First-principles data

crystal; symmetry; system; theory; remark; density of states N(E) averaged over approximately EF ± 0.4 eV [states/eV per atom]
Ni6AuZn5; P2/m; neutral Zn vacancy defect (Vac_Zn) (next to 8 Ni and 4 Zn), supercell of 24 atoms; rMS-RPBEl; -; 0.638
CaPd6Cu6; C2/m; -; DFT (LDA); -; 0.378
Zr3Ta2AlC2; P3m1; neutral Zr vacancy (site 2 of 3), 32-atom cell; DFT-PBEsol; -; 0.711
Ca2AuZn3; Cm; -; vdW-DF3-opt1; -; 0.557
Sc9ZrIn2; P4/mmm; -; WC; -; 1.385
Sc4Rh2PdZn; R-3m; Zr atom occupying a Sc lattice site (Zr_Sc) (next to 1 Pd, 4 Rh and 3 Zn), 1-in-16 replacement; DFT (r2SCAN); -; 0.573
Ti3Ag2; I4/mmm; Pb atom occupying an Ag lattice site (Pb_Ag), 1-in-18 replacement; hybrid DFT (HSE06); doubtful: the cells may differ in a second way, such as a distortion that only some of them made, so their differences needn't come from the stated change; 0.628
Sr2Au4InGa3; P-4m2; -; r2SCAN+SOC; -; 0.416
Zr5GeSb3; P6_3/mcm; Bi atom occupying a Sb lattice site (Bi_Sb), 1-in-12 replacement; DFT-PBEsol; -; 0.477
Ba2Ir2SnSi; P4mm; -; DFT (r2SCAN); -; 0.547
Pd2AgTe4; I4_1/amd; -; hybrid DFT (HSE06); -; 0.452
Sr3MgY3S8; R-3m; N atom occupying a S lattice site (N_S) (6-fold site), 1-in-16 replacement; DFT (r2SCAN); -; 0.142